Simulation summary

aqueous-phase scission of the germanium–silicon bond in GeH$_2$(SiH$_3$)-SiH$_3$ (a molecular model for SiGe) by the H$_2$F$_3$⁻ ion, direct mechanism with no adduct intermediate, 3 additional explicit waters, etchant concentration 1 mol/L
functional: ωB97M-V/SMD//B3LYP-D4
remark: this method missed its lab check
Gibbs free energy of the reactant complex relative to the separated reactants at 25 °C: 31.1 kJ mol⁻¹
G(TS) − G(separated reactants) for Ge–F bond making, Ge–Si bond breaking and 2 H transfers at 25 °C: 168.8 kJ mol⁻¹
ΔG(separated reactants → product complex) at 25 °C: 20.0 kJ mol⁻¹

aqueous oxidation of the Si-Si bond of Si(SiH3)2(OH)-SiH3 (a cluster model of silicon) by peracetic acid with HF, 3 extra waters included explicitly, relative to the preassociated etchant at 1 M, multistep oxidation path
functional: r2SCAN-D4/SMD//B3LYP-D4
remark: this method missed its lab check
Gibbs free energy of the reactant complex relative to the separated reactants at 25 °C: 17.0 kJ mol⁻¹
Gibbs free energy difference ΔG at 25 °C of transition state 1 (Si-O formation accompanied by H transfer) with respect to the sum of the isolated reactants: 76.1 kJ mol⁻¹
ΔG(INT) vs. separated reactants (adduct, 25 °C): 61.2 kJ mol⁻¹
ΔG(TS2) vs. separated reactants (Si–O forming, Si–Si and O–O breaking, 25 °C): 50.8 kJ mol⁻¹
ΔG(separated reactants → product complex) at 25 °C: -488.0 kJ mol⁻¹